DFT results

1. orthorhombic calcium manganate (121), on: anion: r2SCAN+U CH3 adsorption energy at an anion site -0.86 eV